First-principles data

| Compound | Symmetry | Case | Method | Remark | Result |
|---|---|---|---|---|---|
| AlPd$_2$Sn | No. 14 | -2.4% uniaxial deformation along [001], cell otherwise fixed | r2SCAN+D3(BJ)-ATM | - | uniaxial stress, positive in tension -5.035 GPa |
| Ag2Cu4Pt | Imm2 | +1.2% uniaxial strain along [100] | EAM (force field) | doubtful: it relaxed to a cell whose proportions differ from the given one's by over 8% | uniaxial stress, positive in tension -0.198 GPa |
| VCo | Pm-3m | -1.5% uniaxial strain along [111] | r2SCAN | - | uniaxial stress, positive in tension -4.667 GPa |
| CCuNO | No. 8 | +3.6% uniaxial deformation along [010], cell otherwise fixed | WC | - | uniaxial stress, positive in tension 1.492 GPa |
| HfO$_2$ (hafnium oxide) | No. 29 | -2.25% uniaxial deformation along [001], cell otherwise fixed | PBEsol | - | uniaxial stress, positive in tension -8.603 GPa; hole mass (harmonic mean over directions) 1.943 m_e |
| Zr3InN | Pm-3m | -1% uniaxial strain along [001] | r2SCAN | - | uniaxial stress, positive in tension 1.211 GPa |
| NdNiAl2 | Cmcm | +1% uniaxial strain along [001] | PBEsol | - | uniaxial stress, positive in tension 0.921 GPa |
| CuGa$_4$La$_2$Pd$_3$ | No. 115 | uniaxial strain ∥ [100]: -1.6% | r2SCAN | - | uniaxial stress, positive in tension -1.424 GPa |
| C$_6$H$_{11}$NO$_2$ | No. 2 | uniaxial strain ∥ [010]: +1.5% | PET-MAD-S 1.6+D3(BJ) (machine-learned potential) | doubtful: a label or description may not fit the structure that was computed | uniaxial stress, positive in tension 0.115 GPa |
| As$_3$Ga$_2$In$_3$Sb$_2$ | No. 119 | uniaxial strain ∥ [100]: -2.4% | TM | - | uniaxial stress, positive in tension -1.846 GPa |
| Ni$_4$PtRh$_5$ | No. 156 | -3.6% uniaxial deformation along [0001], cell otherwise fixed | HSE06 | doubtful | uniaxial stress, positive in tension -14.30 GPa |
| C$_{10}$H$_{18}$Br$_2$N$_4$S$_2$Sn | No. 2 | uniaxial strain ∥ [010]: +1.2% | PET-MAD-S 1.6+D3(BJ) (machine-learned potential) | - | uniaxial stress, positive in tension 0.224 GPa |
| Mn$_3$RhTi$_4$ | No. 123 | uniaxial strain ∥ [110]: -4.5% | r2SCAN | - | uniaxial stress, positive in tension -8.828 GPa |
| C$_{24}$H$_{56}$BiI$_9$N$_4$ | No. 2 | uniaxial strain ∥ [010]: -1.5% | HSE06 | doubtful: the cell may not be fully relaxed | uniaxial stress, positive in tension -0.010 GPa |
| wurtzite indium antimonide | No. 186 | uniaxial strain ∥ [0001]: +1.2% | HSE06 | doubtful: the k-mesh, or the interpolation on it, may be too coarse | uniaxial stress, positive in tension 1.110 GPa |
| Mn2C | Pnnm | +1.6% uniaxial strain along [010], other dimensions held | SCAN | doubtful | uniaxial stress, positive in tension 4.236 GPa |